At the HSE06 level, AlGaS2Te [Cc, #9] shows an enthalpy of mixing ΔH_mix from the I41md end members Ga2S2Te and Al2S2Te of 0.235 meV atom⁻¹.